We ran HSE06 on Mg2MnWN4 in Pmn21 and found that its formation energy is -0.8 eV/atom.